Calculated properties

## tetragonal RbN₃(100)/rhombohedral LaCuO₂(01-12) interface
r2SCAN+rVV10 results
ideal work of separation: 0.681 J/m²
shortest film–substrate distance: 2.69 Å
interfacial dipole energy: -0.361 eV

## P4/nmm ZrSiS(001) on P4/nmm ZrS(001)
r2SCAN+rVV10 results
ideal work of separation: 1.35 J/m²
shortest film–substrate distance: 2.76 Å
work function of the film minus that of the substrate: 1.49 eV